Simulation summary

[r2SCAN+rVV10] hydroxylated anatase TiO2(001), with 4.7 terminal OH per nm², Ti atom (in C2H8NOTi; bonded to O and N, and to 2 O of the surface) of the adsorbed product of the step (O)2Ti(NMe2)2* + H2O → (O)2Ti(NMe2)(OH)* + HNMe2 (earlier: Ti(NMe2)4 binds at O-H and loses NMe2 as HNMe2, then the grafted group loses NMe2 as HNMe2 to another O-H), coverage 0.78 per nm² (remark: the real surface's full reconstruction is left out; one NMe2 had taken a further hydrogen beforehand, which the equation doesn't show; the product may have lower forms): bond length Ti-O = 1.80 Å, bond length Ti-N = 2.09 Å, shortest bond length Ti-O (to the surface) = 1.74 Å, longest bond length Ti-O (to the surface) = 1.76 Å, height above the adsorbate-free surface's top heavy atom = 1.0 Å
[r2SCAN+rVV10] silanol-terminated SiO2 (α-cristobalite, (101) face) with 4.9 single ≡Si–OH sites per nm², Ti atom (in C12H21O5Ti; bonded to 2 O and 3 C, and to O of the surface) of the adsorbed product of the step O-Ti(C5Me5)(OMe)2* + O3 → O-Ti(OMe)2(C5Me5O3)* (earlier: Ti(C5Me5)(OMe)3 binds at O-H and loses OMe as MeOH), adsorbed at an areal density of 0.61/nm² (remark: the product may have lower forms): bond length Ti-O = 1.83 Å, shortest bond length Ti-C = 2.18 Å, longest bond length Ti-C = 2.65 Å, bond length Ti-O (to the surface) = 1.82 Å, height above the adsorbate-free surface's top heavy atom = 1.5 Å